First-principles data

## CoPd$_3$Ge$_2$Si$_2$ [No. 6], external pressure of 3 GPa
optB88-vdW results
volume: 15.0 A^3/atom

## WMoTe$_4$ [No. 187], under biaxial strain of +1% in the (0001) plane
rev-vdW-DF2 results
volume: 25.8 A^3/atom

## zinc-blende AlP
DFT-r2SCAN results
volume: 20.6 A^3/atom

## SnPb$_3$SSe$_2$Te [No. 69]
DFT-PBEsol results
volume: 28.4 A^3/atom

## Ti$_2$WMoSi$_4$ [No. 6]
PET-MAD-S 1.6 (machine-learned potential) results
remark: doubtful: it relaxed to a cell whose proportions differ from the given one's by over 8%
volume: 14.3 A^3/atom

## ZrTi$_2$N$_3$ [No. 164]
DFT-PBEsol results
volume: 10.1 A^3/atom

## SnAl$_2$ [No. 164]
DFT-PBE results
volume: 20.9 A^3/atom

## Li$_4$In$_2$GaSb [No. 166]
AM05 results
volume: 18.5 A^3/atom